Computed values

At the PBEsol level, tetragonal BaAg2Br8 (I422) (remark: without LO-TO splitting) shows a top optical phonon of 217 cm-1. At the rVV10 level, tetragonal ordered YOBr0.5I0.5 (P4mm) (strained +2.25% in shear between [110] and [001]) (remark: without LO-TO splitting) shows a top optical phonon of 514 cm-1. According to HISS+SOC, trigonal CaSnSeO6 (P312) (remark: without LO-TO splitting) has a top optical phonon of 755 cm-1. According to PET-OMat-S (machine-learned potential), Al2AsSb (R3m) (remark: without LO-TO splitting) has a top optical phonon of 356 cm-1. According to PET-MAD-S 1.6 (machine-learned potential), cubic W6SiAs (Pm-3) (remark: without LO-TO splitting) has a top optical phonon of 306 cm-1. According to PBEsol, orthorhombic MgS2 (Pnnm) (remark: without LO-TO splitting) has a top optical phonon of 496 cm-1. At the r2SCAN level, LuVS4 (C2/c) (on the lattice of LuNbS4) (remark: without LO-TO splitting) shows a top optical phonon of 418 cm-1. At the rVV10 level, HfW4S10 (C2/m) (remark: without LO-TO splitting) shows a top optical phonon of 411 cm-1. According to EAM (force field), Ta3Pd2 (I4/mmm) (+2% biaxial strain in the (001) plane, other dimensions held) (remark: without LO-TO splitting) has a top optical phonon of 144 cm-1. At the PBEsol level, La6AsP3Se2 (C2) (+1.6% biaxial strain in the (100) plane) (remark: without LO-TO splitting) shows a top optical phonon of 251 cm-1. At the vdW-DF-cx level, rhombohedral CS14 (R-3m) (external pressure of 6 GPa) (remark: without LO-TO splitting) shows a top optical phonon of 1504 cm-1. At the AM05 level, MgYZn2In (I-4m2) (remark: without LO-TO splitting) shows a top optical phonon of 286 cm-1.